Simulation summary

Formula & Symmetry & System & Functional & Remark & Result \\
\hline
HfGeO₄ & #88 & Ru_Hf center, 1 in every 4 substituted & MS1 & - & cell spin magnetic moment 2 Bohr magnetons; maximum site-projected spin moment 1.553 Bohr magnetons \\
RbSnCl₃ & #148 & neutral Sn_Cl center, supercell size: 30 atoms & r2SCAN+D3(BJ)-ATM & - & cell spin magnetic moment 1 Bohr magnetons; maximum site-projected spin moment 0.316 Bohr magnetons \\
H6NC2OCl & P21/m & P substituting for C (next to 3 H), 1 in 8 & PBEsol+D3 & - & cell spin magnetic moment 1 Bohr magnetons; maximum site-projected spin moment 0.142 Bohr magnetons \\
MoO₂Cl₂ & #9 & neutral Vac_Cl center (site 2 of 2), supercell size: 30 atoms & mBEEF & - & cell spin magnetic moment 1 Bohr magnetons; maximum site-projected spin moment 0.680 Bohr magnetons \\
scheelite-type BaWO₄ & - & Gd_Ba center, 25% Gd doping & r2SCAN & - & cell spin magnetic moment 6 Bohr magnetons; maximum site-projected spin moment 6.904 Bohr magnetons \\
Y₃ScO₆ & #148 & Ti_Y center, 1 in every 12 substituted & PBEsol & - & cell spin magnetic moment 1 Bohr magnetons; maximum site-projected spin moment 0.656 Bohr magnetons \\
M-carbon (C) & #12 & neutral Vac_C center (site 4 of 4), supercell size: 32 atoms & SCC-DFTB (tight binding) & - & cell spin magnetic moment 2 Bohr magnetons; maximum site-projected spin moment 0.850 Bohr magnetons \\
SnNb2MoS8 & P3m1 & Sb substituting for Nb (site 2 of 2), 1 in 6 & r2SCAN+D3(BJ) & doubtful & cell spin magnetic moment 2.694 Bohr magnetons \\